Calculated properties

formula	symmetry	theory	result
BaCuLa2	P4mm	HSE06 hybrid DFT	frequency of the lowest Γ-point optical mode (negative values denote imaginary frequencies) 40.80 cm⁻¹
ordered Mg0.5Zn0.5S	Pna2_1	r2SCAN meta-GGA	mean clamped-ion dielectric constant 4.486; mean long-wavelength refractive index 2.118